First-principles data

DFT (LDA) run on AgCa2Br5 (space group C2/c) finished: electron effective mass = 0.30 m_e
HSE06+D3(BJ) run on PtBr3I (space group C2/m) finished: electron effective mass = 0.36 m_e